Simulation summary

| crystal | system | functional | remark | result |
|---|---|---|---|---|
| alpha-cristobalite SiO2 (101) surface, single silanol coverage 4.9 /nm² | reaction O-MoOCl3* + H2O → O-MoOCl2(OH)* + HCl (co-reactant's ligand exchange; following O-H* + MoOCl4 → O-MoOCl3* + HCl; the grafted Mo is bonded to one O of the surface), surface cell area 1.63 nm² | RPBE//r2SCAN+rVV10 | not checked against measurements | ΔE_ads before reaction (negative if bound) -0.49 eV; energy of the separated products relative to the separated reactants 0.04 eV; overall reaction energy at the best site found, separated reactants to separated products -0.01 eV; reaction energy excluding product desorption (separated reactants to adsorbed products) 0.03 eV; E_des of the gaseous product 0.01 eV |
| Si(100)-(2×1)-H with singly H-terminated dimer atoms | reaction Si-H* + AlMe2(OiPr) → Si-AlMe(OiPr)* + CH4 (ligand exchange on a hydrogen-ended surface), surface cell area 1.18 nm² | HSE06-D3(BJ)//r2SCAN+rVV10 | not checked against measurements | ΔE_ads before reaction (negative if bound) -0.67 eV; energy of the separated products relative to the separated reactants -0.97 eV; reaction energy excluding product desorption (separated reactants to adsorbed products) -1.19 eV; E_des of the gaseous product 0.22 eV |